NaZn4P3 (space group R-3m) by HSE06 => calculated band gap 1.2 eV